Within PET-OMat-S (machine-learned potential), Cd3S2Te [I-4m2] is found to have a formation energy from the elements of -0.56 eV/atom.
trigonal CdRbSbF6 [P312] was studied in r2SCAN meta-GGA, where its formation energy from the elements equals -2.52 eV/atom.